Calculated properties

* α-cristobalite SiO2(101) with 4.9 single silanols per nm², C atom (in a molecule with no bond to the surface; bonded to 2 H, O and C; one of 2 alike) of intact adsorbed ethylene glycol, coverage 0.61 per nm²: r2SCAN on r2SCAN+rVV10 geometries Q_Bader of C (ground state) 0.52 e, C Bader charge (core-hole state, incl. hole charge) -0.57 e, ΔN_Bader of the adsorbate (core-hole state minus ground state, overestimates charge transfer) 0.09, max–min spread in initial-state C 1s chemical shifts among like atoms 0.14 eV